Computed values

At the B2GP-PLYP-D3(BJ)//ωB97X-D3(BJ) level, the reaction SnF(g) → Sn(g) + F(g) (remark: not checked against measurements; an atom's spin-orbit lowering may be too small) shows a bond dissociation energy at 0 K of 4.90 eV.
At the r2SCAN+rVV10 level, H2O2 adsorbed on a free sheet of graphene (coverage 0.77 per nm², intact) shows a shortest nonbonded distance from adsorbate H to surface C of 2.43 Å, a largest change in O-H bond length on adsorption of 0.004 Å and a largest change in O-O bond length on adsorption of 0.000 Å.